Calculated properties

1. individual Ni adatom at the Co(0001) B-step with triangular microfacets: transition-state theory on RPBE (remark: the same calculation in r2SCAN+rVV10 missed its lab check on barriers) single-path rate of adatom descent at the step via the hopping mechanism at 25 °C 1300 s⁻¹, single-path rate of adatom descent at the step via the hopping mechanism at 100 °C 92000 s⁻¹, single-path rate of adatom descent at the step via the hopping mechanism at 250 °C 1.2e+07 s⁻¹, single-path rate of adatom descent at the step via the hopping mechanism at 400 °C 1.8e+08 s⁻¹
2. •N≡Al2Ga dangling bond with the N replaced by Se, near the interface of Si₃N₄ on polar-face Al₀.₂₅Ga₀.₇₅N, interface 2 (Si₃N₄ on N-polar Al₀.₂₅Ga₀.₇₅N(000-1)), 1.0 Å into the Al₀.₂₅Ga₀.₇₅N: HSE (remark: one site in one model; a metastable level; the carrier is trapped on other atoms nearby; its depth differs with its charge; this method missed its lab check) ε(+1/0) − E_VBM, Al₀.₂₅Ga₀.₇₅N 1.10 eV
3. protonolysis reaction ScCl₂I(g) + HI(g) → ScClI₂(g) + HCl(g): collision-limit rate theory on PBE0-D3(BJ)//ωB97X-D3(BJ) (remark: the same calculation in ωB97M-V missed its lab check on rates; no saddle was found, and the real rate may be far lower) common logarithm of an upper bound on the second-order rate coefficient in cm³ molecule⁻¹ s⁻¹ at 100 °C in the infinite-pressure limit -10.9, common logarithm of an upper bound on the second-order rate coefficient in cm³ molecule⁻¹ s⁻¹ at 200 °C in the infinite-pressure limit -10.6, common logarithm of an upper bound on the second-order rate coefficient in cm³ molecule⁻¹ s⁻¹ at 300 °C in the infinite-pressure limit -10.4, common logarithm of an upper bound on the second-order rate coefficient in cm³ molecule⁻¹ s⁻¹ at 400 °C in the infinite-pressure limit -10.3
4. OH-terminated amorphous InGaZnO₄ (6.9 OH nm⁻²), reaction O-H* + SiMe3(NHSiMe3) → O-SiMe3* + SiMe3(NH2) (first ligand exchange), calculated in a cell of 1.16 square nanometers: rev-vdW-DF2//r²SCAN+rVV10 (remark: r2SCAN+rVV10 missed its lab check on barriers; one patch of a glass that a learned potential made) forward barrier from the adsorbed state 1.04 eV, transition-state energy relative to the separated reactants -0.17 eV, back-reaction barrier from the surface-bound products 1.54 eV, overall barrier for reaction and desorption, taken as the largest uphill energy difference from any earlier to any later state 1.04 eV
5. vapor-phase protolysis WO₂Cl₂ + HN(CH₃)₂ -> WO₂(N(CH₃)₂)Cl + HCl: r²SCAN-D4//ωB97X-D3(BJ) (remark: the same calculation in ωB97M-V missed its lab check on activation energies) 298 K activation enthalpy for the singlet channel measured from the separated-reactant asymptote 24.4 kJ/mol
6. monoclinic HfO₂, P-for-Hf substitution (PHf), q = -1, P displaced from the lattice site after relaxation: PBEsol (partly with r²SCAN force constants) + T-matrix (remark: not checked against measurements; the defect's scattering is probably a little low; a charged defect's resonance can depend on the cell's size; the host's anharmonic force constants fit less well than usual) lowest resonance frequency of phonon scattering from scattering phase shifts, sharp and broad resonances alike 4.4 THz
7. gas-phase dissociative ionization e⁻ + CuCl(NMe3) → Cu(NMe3)⁺ + Cl + 2 e⁻: CCSD(T)//ωB97X-D3(BJ) (remark: not checked against measurements) thermochemical threshold E_th(0 K) 10.59 eV
8. hexagonal TiB₂(10-11) slab [P6/mmm, hexagonal], AlB2-type structure, 16.3 Å slab, relaxed in the 1×1 cell, cut between atomic planes 1.36 Å apart, with B outermost on both sides, for the outermost B atom: r²SCAN vertical shift from the bulk lattice site (positive towards the vacuum) -0.08 angstrom, in-plane shift Δr_∥ from the bulk lattice site 0.09 angstrom, partial charge from Bader analysis -0.83 e, d_min(B-B) 1.704 angstrom
9. monoclinic ZrO₂ [P2₁/c, monoclinic], Mo-for-Zr substitution (MoZr), charge -1, spin 3/2, about C1 symmetry, nucleus: Mo with 6 O at 2.03 to 2.25 Å, part of the defect and with the most spin: PBEsol on HSE06 geometries spin-up minus spin-down electron count in the atom's Voronoi cell 2.260 electrons
10. grain boundary diffusion of P along the Σ7 (321)[-111] symmetric tilt boundary in fcc Ir: RPBE (remark: the same calculation in r2SCAN missed its lab check) excess energy of P on a substitutional site over the most favorable P configuration there 0.00 eV, energy of the P_Ir–V_Ir pair relative to the most stable P state there 0.85 eV, relative energy of the P interstitial or interstitialcy, referenced to the most stable P state there 0.05 eV
11. Sn_5 on one layer of hexagonal BN (h-BN), most favorable adsorption geometry found, cluster unreacted with the surface: GGA-PBEsol (remark: the same calculation in r2SCAN+rVV10 missed its lab check; the program warned about an electronic state) per-atom atomisation energy of the adsorbed cluster into gas-phase atoms, leaving the clean slab 2.74 eV
12. Ni/Si-terminated NiSi(010) with one Si atom in the outermost plane replaced by Nb, axes chosen so that b < a < c: rev-vdW-DF2 vertical offset of Nb above the highest atoms of the clean substrate 0.20 angstrom, displacement Δr of Nb from its nominal lattice site 0.48 angstrom, r(Nb–nearest Ni) 2.42 angstrom, r(Nb–nearest Si) 2.78 angstrom, net Bader charge of Nb 0.98 e, max. host atom displacement 0.24 angstrom
13. H-terminated Si(110) (apart from the reaction site), band of the twist of SiH2 bonded to Cl and Ge (one mode per cell) at the reacting site after the step SiH2Cl2(g) → SiH2Cl* + Cl* (at two bonded surface atoms (bare Si and bare Ge)), cell covering 1.3 square nanometres: GGA-PBEsol (remark: not checked against measurements; the product may have lower forms) IR intensity per cell with the field normal to the surface 1.0 km/mol
14. gas-phase ligand exchange Ir(EtCp)(CO)2 + AlH3 → IrH(CO)2 + AlH2(EtCp): r²SCAN-D4//ωB97X-D3(BJ) (remark: not checked against measurements; one step's saddle wasn't found in DFT) singlet TS enthalpy at 298 K with respect to the isolated reactants (step 1 of 2) 16.7 kJ/mol
15. amorphous In-Ga-Zn-O (In:Ga:Zn = 1:4:1), O atom (bonded to 1 In and 2 Ga at 1.89 to 2.10 Å), defect-free quenched configuration #4: HSE06 on r²SCAN geometries (remark: such values missed their lab check; a learned potential made the glass) ¹⁷O quadrupolar coupling constant C_Q 4.49 MHz
16. Si₂H₆* scission to SiH₃SiH₂* + H* on Si-terminated PtSi (011) (axis convention b < a < c) precovered by 15.8 Si nm⁻², 1.58 nm² of surface per periodic cell: rev-vdW-DF2 (remark: this method missed its lab check on clean surfaces' barriers; the search may have missed a lower arrangement of the layer) intrinsic activation energy of the surface step, from the adsorbed reactant 0.66 eV, transition-state energy relative to the gas-phase reactant 0.24 eV